First-principles data

NbP in Fm-3m
functional: PBE
remark: doubtful: it includes the strain energy of another functional's geometry
heat of formation: -0.63 eV/atom

CuCo5O8 in F-43m
functional: PBEsol
remark: doubtful
heat of formation: -1.03 eV/atom